crystal & space group & system & method & mean outward NN displacement Δr around the defect [angstrom] & maximum host-atom displacement [angstrom] \\
\hline
InSc2YN4 & C2/m & Vac_N[0] center (next to 1 In, 3 Sc and 2 Y), 32-atom cell & r2SCAN meta-GGA & 0.071 & 0.165 \\